CsOsF6 (R-3), uniaxially strained by -3% along [1-100]
functional: HSE06
maximum local spin moment: 1.727 μ_B
E_strain: 1.010 meV atom⁻¹
uniaxial stress (tension positive): -0.573 GPa

NaLi2Ce3S6 (C2/m)
functional: AM05
maximum local spin moment: 0.902 μ_B